According to rVV10, Ca3Cu2O4Br2 (space group I4/mmm) has a formation energy per atom of -2.09 eV per atom. At the DFT-r2SCAN level, Ag2HgGeS3Te (space group Cm) shows a formation energy per atom of -0.25 eV per atom. According to HISS, the (11-20) surface plane of ordered Sn0.8Ge0.2Te (space group R-3m) (6.6 Å film) (remark: doubtful: it includes the strain energy of another functional's geometry) has a surface energy of 0.39 J m⁻². According to SOGGA, the (10-10) surface plane of Y3Zn2Ga (space group P-3m1) (8.6 Å film) (remark: doubtful: it includes the strain energy of another functional's geometry) has a surface energy of 1.36 J m⁻². According to WC, Ge substituting for Sc in rock-salt ScSe (space group Fm-3m) (1 in 16) has a density of states within about 0.4 eV of the Fermi energy of 0.622 states/eV per atom. According to DFT-PBEsol, BaMgPt2In (space group I-4m2) has a bulk modulus B0 of 80 GPa. At the DFT-r2SCAN level, a substitutional arsenic impurity at the cobalt site in C15 TiCo2 (space group Fd-3m) (1 in 16) shows a unit cell dimension a of 6.607 Å, a mean dopant–neighbour distance over the 6 closest atoms of 2.352 Å and a volumetric strain based on volume per atom of 1.279 %. At the PBEsol+DMFT level, the (1 1 0) surface plane of Fe2CoNi4 (space group I4/mmm) (3.5 Å film) shows a largest persistent d-electron local moment in the paramagnet of 2.814 μB and a highest instantaneous on-site magnetic moment of the d electrons of 2.926 μB. According to DFT-r2SCAN, IrPtSn4 (space group P4/mmm) has a density of states within about 0.2 eV of the Fermi energy of 0.226 states/eV per atom. At the DFT-r2SCAN level, a neutral ruthenium monovacancy in HfCrRuAl (space group F-43m) (32-atom cell) shows a net spin magnetic moment per cell of 26 μB and a maximum spin magnetic moment on a single atom of 3.384 μB. At the DFT-PBEsol level, a neutral W vacancy in Ti2W2N3 (space group I4/mmm) (35-atom cell, from the pure elements) shows a defect formation energy of 1.13 eV. At the DFT-r2SCAN level, neutral interstitial carbon in Hf3NbAl2C2 (space group P3m1) (32-atom cell) shows a maximum host-atom displacement of 0.098 Å. At the DFT-PBEsol level, the (1 0 1) surface plane of VRu3Ge2 (space group P4/mmm) (8.5 Å film) shows a work function Φ of 4.48 eV. According to DFT-r2SCAN, a neutral oxygen monovacancy (2-fold site) in MnHfAs2O8 (space group I-4m2) (36-atom cell) (remark: not the ground state; doubtful: a label or description may not fit the structure that was computed) has an average nearest-neighbor outward relaxation at the defect site of -0.243 Å. According to TM, auricupride (AuCu3) has a density of states within about 0.4 eV of the Fermi energy of 0.281 states/eV per atom. According to DFT-r2SCAN, PtAg2 (space group P-3m1) has a unit cell dimension a of 2.818 Å, a unit-cell edge length c of 7.119 Å, a density of 13.94 g/cm³, a mean nearest-neighbour distance of 2.818 Å and a closest atom–atom distance of 2.818 Å. At the DFT-PBEsol level, Co3Zn (space group P4/mmm) shows a bulk modulus B0 of 195 GPa. At the DFT-PBEsol level, a neutral germanium monovacancy (site 1 of 2) in LuGe2TaO8 (space group I-4) (24-atom cell) shows a net spin magnetic moment per cell of 4 μB and a maximum spin magnetic moment on a single atom of 0.647 μB. According to DFT-PBEsol, a neutral silver monovacancy (site 2 of 4) in Ca3Ag8Ga (space group Cm) (36-atom cell) has a density of states within about 0.4 eV of the Fermi energy of 0.420 states/eV per atom. At the r2SCAN+D3(BJ) level, MgSnSi2O6 (space group R3) shows a volume of 12.7 Å^3/atom. At the r2SCAN+D3(BJ) level, ordered W0.25Mo0.75Se2 (space group P-6m2) shows a unit cell dimension a of 3.301 Å and a unit-cell edge length c of 26.04 Å. At the DFT-r2SCAN level, Mn2Fe2PtNi (space group Amm2) (remark: doubtful: it relaxed to a cell whose proportions differ from the given one's by over 8%) shows a volume of 13.3 Å^3/atom. At the DFT-HSE06 level, a neutral selenium-on-sulfur antisite defect (site 3 of 3) in ordered ZnS0.625Se0.375 (space group Pmm2) (32-atom cell, from the pure elements) shows a defect formation energy of 0.21 eV. At the vdW-DF-cx level, the (001) surface of SrPdIn (space group Pnma) (16.9 Å film) shows a work function Φ of 1.86 eV. According to DFT-r2SCAN, a neutral phosphorus monovacancy (site 5 of 5) in ordered In0.125Ga0.875P0.625As0.375 (space group Cm) (32-atom cell) has an average nearest-neighbor outward relaxation at the defect site of -0.120 Å and a maximum host-atom displacement of 0.478 Å. According to WC, the (100) surface of Rb3AuI2 (space group I4/mmm) (7.6 Å film) has an E_vac − E_VBM of 4.44 eV. At the LAK level, ZrTiVN3 (space group P3m1) shows a density of states within about 0.4 eV of the Fermi energy of 0.548 states/eV per atom. According to DFT (LDA), the (10-11) surface plane of Cu2Sb3 (space group R-3c) (8.4 Å film) has a density of states within about 0.2 eV of the Fermi energy of 0.496 states/eV per atom. According to DFT-r2SCAN, a substitutional zirconium impurity at the scandium site (6-fold site) in Sc7Cl12 (space group R-3) (1 in 14) has a unit cell dimension a of 12.98 Å, a unit-cell edge length c of 8.663 Å, a mean dopant–neighbour distance over the 6 closest atoms of 2.620 Å and a volumetric strain based on volume per atom of -0.453 %. According to r2SCAN+D3(BJ), ordered ReS1.5Se0.5 (space group P-1) has a calculated direct band gap of 1.208 eV. At the DFT-PBEsol level, a (110) slab of ordered W0.4Mo0.6 (about 9 Å thick, with Nb for the outermost Mo) shows a work function Φ of 4.71 eV. At the DFT-PBEsol level, TiV3ZnAlC2 (space group Cm) shows a density of states within about 0.4 eV of the Fermi energy of 0.530 states/eV per atom and a ΔE_mix vs. P-6m2 V4ZnAlC2 and P-6m2 Ti4ZnAlC2 of -4.138 meV/atom.